Simulation summary

compound & space group & case & theory & net spin on all the Si atoms [electrons] & net spin on all the Te atoms [electrons] \\
\hline
diamond cubic Si & Fd-3m & Te on Si's site next to a vacancy of Si, charge +1, spin 1/2, about Cs symmetry & HSE06 hybrid DFT & 0.99 & 0.01 \\